CeAgCd2 (Fm-3m), neutral Ce vacancy, 32-atom cell, from the pure elements by DFT-r2SCAN (remark: doubtful) => defect formation energy 1.06 eV
HfZrCN (I-4m2), neutral N vacancy, 32-atom cell, from the pure elements by DFT-PBEsol => defect formation energy 3.71 eV
Hf3PtS8, neutral S vacancy (site 2 of 4) in a sheet, 36-atom cell, from the pure elements by r²SCAN+D3(BJ) => defect formation energy 3.06 eV
Y-Pt-In-Ga compound Y₂Pt₄InGa₃ (P4̄m2), neutral Y-on-Ga antisite defect (8-fold site), 30-site supercell, all Δμ = 0 relative to the elemental phases by DFT-PBEsol => defect formation energy 0.05 eV